Computed values

compound, symmetry, system, theory, remark, substitution energy E_sub [eV]
orthorhombic La5Ni2Al, "Fmmm, orthorhombic", "Fe substitutional on Ni (Fe_Ni), 1 in 8", PBEsol, -, 0.81
4Ha-TaSe2, -, "Bi substitutional on Se (Bi_Se) (site 3 of 4), 1 in 24", rVV10, -, 2.12
orthorhombic La2Ir3AgSb4, "C222, orthorhombic", "Sn substitutional on Sb (Sn_Sb) (site 3 of 3), 1 in 12", r2SCAN, -, 0.31
trigonal Nb2MoSe2Te4, "P3m1, trigonal", "Cl substitutional on Se (Cl_Se) (site 1 of 2), 1 in 8", SevenNet-0 (machine-learned potential), doubtful: it includes the strain energy of another functional's geometry, 0.22
InGaP2, P1, "Zn substituting for Ga (site 2 of 2), 1 in 8", r2SCAN+D3(BJ)-ATM, -, 1.03
CdI2-type ZrTe2, -, "Sr substitutional on Zr (Sr_Zr), 1 in 9", r2SCAN+rVV10, -, 0.79
hexagonal Sc3Rh2In3, "P-62m, hexagonal", "Sn substitutional on In (Sn_In), 1 in 9", PBEsol, -, -0.36
chalcopyrite CuGaS2, "I-42d, tetragonal", "Ge substitutional on Ga (Ge_Ga), 1 in 8", HSE06, doubtful: it includes the strain energy of another functional's geometry, 2.42
D022 NbAl3, -, "Rh substitutional on Nb (Rh_Nb), 1 in 9", HSE06, -, 0.25
alpha-MoB2, "P6/mmm, hexagonal", "Al substitutional on Mo (Al_Mo), 1 in 8", optPBE-vdW, -, 0.58
AgCu3Al6, P3m1, "Zn substituting for Cu (site 1 of 3), 1 in 12", HSE06, -, 1.12
trigonal ZrPd2O6, "P-31m, trigonal", "Ag substitutional on Pd (Ag_Pd), 1 in 6", mBEEF, doubtful: it includes the strain energy of another functional's geometry, 3.00